At the rev-vdW-DF2 level, the reaction TiNCl* → TiN* + Cl* on N/Ti-terminated TiN(100) (remark: this method puts whole depositions too far uphill) shows a reaction energy E_rxn, non-interacting separate adsorbates of 1.05 eV.
According to RPBE//rev-vdW-DF2, the reaction CH* → C* + H* on Pt(111) (remark: not checked against measurements) has a reaction energy E_rxn, non-interacting separate adsorbates of 0.61 eV.
At the optB88-vdW//rev-vdW-DF2 level, *AlH(CH3)2Cl + *Ir(CO)3 → *Al(CH3)2Cl + *IrH(CO)3 on the mixed Al/Ir-terminated IrAl(110) surface (remark: this method puts whole depositions too far uphill; a bond is so stretched that an adsorbate may be little more than its pieces) shows a reaction energy E_rxn, non-interacting separate adsorbates of 0.47 eV.
At the RPBE//rev-vdW-DF2 level, the decomposition of surface-bound CH3CH2CH2CH3 to surface-bound CH3CH2CH2CH2 and hydrogen adatom on Mo(110) (remark: not checked against measurements) shows a reaction energy E_rxn, non-interacting separate adsorbates of -0.42 eV.